DFT results

Q: What does PBEsol ΔSCF on r2SCAN geometries give for Ge_{Y}–N_{O} in cubic yttrium(III) oxide (charge 0, on the Y site with 6 O at 2.25 to 2.33 Å, atom: Ge with 1 N at 1.83 Å and 3 O at 1.86 to 1.88 Å, part of the defect) (remark: such values missed their lab check)?
A: The core-level Ge 2p binding-energy shift (relative to Ge on Y's site at charge +1) is -0.92 eV.

Q: What does r2SCAN+rVV10 give for the etch step CF4(g) → CF3 (on 1 P) + F (on 1 In) (CF4 breaking its C-F bond) on bare InP(110) (1.47 nm² cell) (remark: not checked against measurements)?
A: The activation barrier (from the adsorbed state) is 2.41 eV, the transition-state energy (relative to the separated reactants) is 2.16 eV, the reverse barrier is 2.70 eV and the overall barrier (largest rise from any state to a later one) is 2.41 eV.

Q: What does r2SCAN give for a regular Si-Si bond with added 2 F near the interface of SiO2 on relaxed Si0.25Ge0.75(001) (0.7 Å into the Si0.25Ge0.75 from interface 2) (remark: one site in one model; not checked against measurements)?
A: The passivation reaction energy (negative if exothermic) exchanging atoms with F2 molecules (Fermi level at mid-gap of Si0.25Ge0.75) is -8.00 eV and the passivation reaction energy (negative if exothermic) from 2 HF, releasing H2 (Fermi level at mid-gap of Si0.25Ge0.75) is -2.36 eV.

Task: estimate the harmonic transition-state theory on r2SCAN+rVV10//rev-vdW-DF2 result for SiH₂CH₂CHCH₂* → SiHCH₂CHCH₂* + H* on the Ni/Si-terminated NiSi(010) surface (lattice parameters b < a < c) (remark: the same calculation in rev-vdW-DF2 missed its lab check on barriers).
Answer: log10 of the forward rate constant in s⁻¹ (200 °C) 11.2, log10 of the forward rate constant in s⁻¹ (300 °C) 11.6, log10 of the forward rate constant in s⁻¹ (400 °C) 11.9 and log10 of the backward rate constant in s⁻¹ (300 °C, per site at unit coverages) 8.6

Q: What does HSE06 on r2SCAN geometries give for an O atom (bonded to 1 In and 3 Ga; to 3 Ga without the defect; 3.33 Å from the defect) at an O vacancy (charge +2; the missing O was bonded to 3 Ga; nearest metals Ga at 1.8 Å, Ga at 2.3 Å, Ga at 2.4 Å, Ga at 2.5 Å and In at 3.5 Å) in a-In-Ga-O (cation ratio In:Ga = 1:5) (remark: such values missed their lab check; a learned potential made the glass)?
A: The quadrupole coupling C_Q of ¹⁷O is 2.60 MHz.

Task: estimate the PBEsol on r2SCAN+rVV10 geometries result for an m-ZrO₂ (1̄11) slab in vacuum (P21/c, 6 cation layers) (Zr-site Be doping at mid-thickness, 1 Be and 1 vacant O site per 44 Å² of film, uncapped) (remark: not checked against measurements).
Answer: solution energy (taking up wurtzite BeO and giving off monoclinic ZrO2) 2.943 eV per Be and magnitude of the change on doping in the vacuum-level step 0.28 eV

Task: estimate the LDA result for a 6-layer stack of BN in Ab Ca Bc Ca Ab Bc stacking (sites lettered from the bottom, anions in capitals) (remark: not checked against measurements).
Answer: valence band maximum relative to the vacuum above -5.739 eV and conduction band minimum relative to the vacuum above -1.805 eV

Q: What does r2SCAN+rVV10 give for an O atom (in C2F3O2; bonded to C, and to Cu of the surface) of reacted CF3COOH (split into C2F3O2 (on Cu) and H (on O)) on clean (111) surface of Cu₂O (surface concentration Γ = 0.81 nm⁻²) (remark: another termination may be more stable; the surface is metastable, as it has a lower form; includes a rearrangement of the slab; other products may be lower)?
A: The bond length O-C is 1.26 Å, the bond length O-Cu (to the surface) is 1.84 Å and the height above the adsorbate-free surface's top heavy atom is 1.2 Å.